DFT results

formula; space group; case; functional; remark; result; measured
IrCo(11-20) surface; R-3m, #166; film 6.7 angstroms in thickness; DFT (PBE); not the ground state; surface energy 2.54 J/m²; -
GeSi5N8; Pm, #6; -; HSE06 hybrid DFT; -; "calculated widest gap near the Fermi level 5.481 eV; calculated gap between filled and empty levels 5.481 eV"; -
Ni2CuAg3; Amm2; -; DFT (PBEsol); -; volume 13.7 Å³ per atom; -
MgZn3O4(100) surface; Imm2, #44; film 8.6 angstroms in thickness; DFT (PBEsol); -; electron affinity 4.13 eV; -
4H-Ag(0001) surface; -; film 4.7 angstroms in thickness; SCC-DFTB (tight binding); -; surface energy 1.04 J/m²; Ag (Fm-3m): mean surface energy = 1.14 J/m²
thortveitite-type Cd2V2O7; -; -; DFT (PBEsol); -; calculated band gap 2.38 eV; -
Ti2SnCN2; P3m1, #156; neutral N vacancy defect (next to 6 Ti), 24-atom supercell, elemental reference states; PW91; doubtful: it includes the strain energy of another functional's geometry; formation energy 4.07 eV; -
GaAlS3(010) surface; C2/m, #12; film 7.2 angstroms in thickness; HSE06@PBE; -; calculated smallest direct gap 2.110 eV; -
GaBP2(11-20) surface; P3m1, #156; film 5.2 angstroms in thickness; PBE+D4; -; electron affinity 5.26 eV; -
NiFe(100) surface; Pmmn, #59; film 7.5 angstroms in thickness; DFT (PBEsol); -; work function 4.28 eV; -
B20 CoSi; P213; neutral B interstitial, 32-atom cell, Si-rich; r2SCAN meta-GGA; -; formation energy 3.34 eV; -
CdP2SnS6; R-3; sheet, 3 layers; DFT-LDA; -; calculated smallest direct gap 1.545 eV; -
CaMgSi; -; (11-20) film, about 9 Å thick (on the ordered crystal's own axes); DFT (PBEsol); -; "lattice constant a 3.777 Å; lattice constant b 7.922 Å; mean distance to the nearest neighbour 2.786 Å; height between the outermost atoms 7.780 Å"; -
PtSn4; Ccce, #68; -; DFT (PBE); -; formation energy -0.28 eV per atom; -
TiTaAl4; Amm2; neutral Ta vacancy, 36-atom cell; r2SCAN meta-GGA; -; "mean outward shift of the defect site's first shell of neighbours -0.032 Å; largest shift of a host atom 0.077 Å"; -
LaTaO4; Cmc21, #36; N replacing O (site 1 of 4), with 12.5% nitrogen; r2SCAN meta-GGA; -; "net spin moment of the cell 1 μB; largest spin moment on one atom 0.544 μB"; -
Hf2TiSnS8; -; sheet; GLLB-SC; -; hole mass (harmonic mean over directions) 0.399 m_e; -
PtBiSb; R3, #146; Si replacing Sb (site 2 of 2), site fraction 1/8; DFT (PBEsol); -; "lattice constant a 9.230 Å; lattice constant c 11.46 Å; mean distance from the doped site to its 4 nearest neighbours 2.537 Å; change in volume per atom -1.610 %"; -
delta-TiH2(111) surface; Fm-3m, #225; film 7.7 angstroms in thickness; DFT (PBE); -; "distance between the film's outermost nuclei 6.868 Å; shortest distance between two atoms 1.907 Å"; -
Ti2CN; R-3m, #166; -; AM05; -; density of states within about 0.4 eV of the Fermi level 0.303 states/eV per atom; -
Ni3Zn2O8; P63mc, #186; F replacing O (next to 3 Ni), site fraction 1/16; DFT (PBE); doubtful: the moment doesn't fit the electron count, so bands are partly filled on this k-mesh; "net spin moment of the cell 2.124 μB; largest spin moment on one atom 0.444 μB"; -
Ga2AlAs3(11-20) surface; P3m1, #156; film 6.0 angstroms in thickness; HSE06 hybrid DFT; -; ionization energy 5.54 eV; -
Ga4AlP5; Imm2, #44; -; PET-MAD-S 1.6 (machine-learned potential); -; volume 20.3 Å³ per atom; -
NbSnS4; P-3m1, #164; -; PBE+D3(BJ); -; formation energy -0.78 eV per atom; -